r2SCAN shifted to the HSE06 gap run on Sm2SnS5 in Pbam finished: refractive index extrapolated to infinite wavelength = 2.91, high-frequency dielectric constant = 8.46, real part of the complex refractive index at 589 nm = 3.20, optical birefringence (λ → ∞) = 0.065, double refraction for 589 nm light = 0.189, absorption threshold for vertical transitions at α = 1 μm⁻¹ = 1.08 eV
r2SCAN+rVV10 shifted to the HSE06 gap run on C5H6OS in P21/c finished: refractive index extrapolated to infinite wavelength = 1.77, high-frequency dielectric constant = 3.13, real part of the complex refractive index at 589 nm = 1.81, optical birefringence (λ → ∞) = 0.155, double refraction for 589 nm light = 0.172, Abbe number (ν_d) = 26
r2SCAN+rVV10 shifted to the HSE06 gap run on CsScCl2F2 in P4/mmm finished: refractive index extrapolated to infinite wavelength = 1.63, high-frequency dielectric constant = 2.66, real part of the complex refractive index at 589 nm = 1.65, optical birefringence (λ → ∞) = 0.100, double refraction for 589 nm light = 0.112, Abbe number (ν_d) = 48
r2SCAN+rVV10 shifted to the HSE06 gap run on NbP2Se6 in No. 1 finished: refractive index extrapolated to infinite wavelength = 3.10, high-frequency dielectric constant = 9.60, real part of the complex refractive index at 589 nm = 3.66, optical birefringence (λ → ∞) = 0.433, double refraction for 589 nm light = 0.527, absorption threshold for vertical transitions at α = 1 μm⁻¹ = 1.18 eV